Calculated properties

Q: What does r2SCAN+rVV10 give for an isolated Cu adatom at an Ge-alloyed B-type step edge on Cu(111) (Ge in alternate edge sites) (remark: this method missed its lab check on barriers; the added element's arrangement is assumed)?
A: The upper-terrace diffusion barrier (hopping) is 0.105 eV, the edge-diffusion activation barrier at the lower step edge (hop mechanism) is 0.427 eV, the step-descent barrier by hopping, from the upper step edge is 0.437 eV, the E_ES (hopping), descent saddle relative to terrace saddle is 0.583 eV, the step-edge exchange barrier for downward transport, referenced to the adatom at the upper edge is 0.056 eV and the Schwoebel barrier for exchange at the step edge (descent saddle less terrace saddle) is 0.203 eV.

Task: estimate the r2SCAN+rVV10 result for a single Rh adatom at a B step (with a triangular microfacet), with Cu in every second site of its edge, of Rh(111) (remark: this method missed its lab check on barriers; the adatom is metastable, as it's lower once it enters or rearranges the surface; the slab's magnetism may be an artefact; the added element's arrangement is assumed).
Answer: upper-terrace diffusion barrier (hopping) 0.227 eV, edge-diffusion activation barrier at the lower step edge (hop mechanism) 0.532 eV, step-descent barrier by hopping, from the upper step edge 0.942 eV, E_ES (hopping), descent saddle relative to terrace saddle 0.777 eV, step-edge exchange barrier for downward transport, referenced to the adatom at the upper edge 0.081 eV and Schwoebel barrier for exchange at the step edge (descent saddle less terrace saddle) -0.083 eV

Q: What does r2SCAN+rVV10 give for Mo/Ir(100), single adatom at a close-packed step (remark: this method missed its lab check on barriers)?
A: The upper-terrace diffusion barrier (hopping) is 1.359 eV, the edge-diffusion activation barrier at the lower step edge (hop mechanism) is 1.146 eV, the step-descent barrier by hopping, from the upper step edge is 1.767 eV, the E_ES (hopping), descent saddle relative to terrace saddle is 0.693 eV, the step-edge exchange barrier for downward transport, referenced to the adatom at the upper edge is 1.109 eV and the Schwoebel barrier for exchange at the step edge (descent saddle less terrace saddle) is 0.035 eV.